Computed values

Crystal	Space group	Theory	Volume [Å^3/atom]
orthorhombic CuCd2AlTe4	No. 31	HSE06+D3	30